## Co(0001) (clean surface), reaction CoCp2 → C10H9Co* + H* (by C-H scission; CoCp2 = bis(cyclopentadienyl)cobalt) at a full inhibitor layer of aniline (bound by aniline → C6H6N* + ½ H2; 2.0 per nm²), 1.47 nm² periodic slab model
rev-vdW-DF2//r²SCAN+rVV10 results
remark: not checked against measurements; its electronic state is in doubt; the inhibitors move aside, over an unknown barrier
E(adsorbed products) − E(separated reactants): -1.02 eV

## dissociation of adsorbed N(CH3)2 into adsorbed CH3NCH2 and H on Mo/N-terminated β-Mo2N(001)
r²SCAN+rVV10//rev-vdW-DF2 results
remark: not checked against measurements
reaction energy relative to isolated adsorbed species, without coadsorbate interactions: -0.59 eV

## step in which adsorbed NbCl5 and adsorbed SiI3 react to give adsorbed NbCl4 and adsorbed SiClI3 on Si-terminated NbSi2(10-12)
r²SCAN+rVV10//rev-vdW-DF2 results
remark: this method puts whole depositions too far uphill
reaction energy relative to isolated adsorbed species, without coadsorbate interactions: 0.69 eV

## reaction Ta(N(CH3)2)5* + H* → Ta(N(CH3)2)4* + HN(CH3)2* on Si-terminated TaSi2(10-12)
optB88-vdW//rev-vdW-DF2 results
remark: this method puts whole depositions too far uphill
reaction energy relative to isolated adsorbed species, without coadsorbate interactions: -1.39 eV